DFT results

Al1 La2 Si2 (space group Immm, No. 71) by DFT-PBEsol -> resistivity of a square wire of width 8 nm at 300 K 59.3 micro-ohm cm
I1 La2 Ni2 (space group P2₁/m, No. 11) by DFT-PBEsol -> resistivity of a square wire of width 8 nm at 300 K 116.5 micro-ohm cm
Os1 Si1 (space group Pm3̄m, No. 221) by DFT-PBEsol -> resistivity of a square wire of width 8 nm at 300 K 17.5 micro-ohm cm
Hf2Hg (space group I4/mmm) by DFT-PBEsol -> resistivity of a square wire of width 8 nm at 300 K 63.7 micro-ohm cm
rock salt NiH by DFT-PBEsol -> resistivity of a square wire of width 8 nm at 300 K 14.5 micro-ohm cm
Cu1 Pt2 Zn1 (space group P4/mmm, No. 123) by DFT-PBEsol -> resistivity of a square wire of width 8 nm at 300 K 15.6 micro-ohm cm
RbAuZn2 (space group R-3m) by DFT-PBEsol -> resistivity of a square wire of width 8 nm at 300 K 20.2 micro-ohm cm
Ca2Pd3Cd (space group R-3m) by DFT-PBEsol -> resistivity of a square wire of width 8 nm at 300 K 23.3 micro-ohm cm
P6 Rh5 Ru1 Sr3 (space group C2, No. 5) by DFT-PBEsol -> resistivity of a square wire of width 8 nm at 300 K 183.8 micro-ohm cm
TiIn (space group P4/mmm) by DFT-PBEsol -> resistivity of a square wire of width 8 nm at 300 K 20.9 micro-ohm cm
As1 C1 Nb1 Zr1 (space group P3̄m1, No. 164) by DFT-PBEsol -> resistivity of a square wire of width 8 nm at 300 K 54.3 micro-ohm cm
La2 Th2 Yb1 (space group R3̄m, No. 166) by DFT-PBEsol -> resistivity of a square wire of width 8 nm at 300 K 62.8 micro-ohm cm
Ru1 Sb1 Zr1 (space group F4̄3m, No. 216) by DFT-PBEsol -> resistivity of a square wire of width 8 nm at 300 K 67.1 micro-ohm cm
Ga4 La1 (space group I4/mmm, No. 139) by DFT-PBEsol -> resistivity of a square wire of width 8 nm at 300 K 32.8 micro-ohm cm
Co2NiSi6 (space group P-3m1) by DFT-PBEsol -> resistivity of a square wire of width 8 nm at 300 K 22.0 micro-ohm cm
NbMoN (space group P4/nmm) by DFT-PBEsol -> resistivity of a square wire of width 8 nm at 300 K 23.1 micro-ohm cm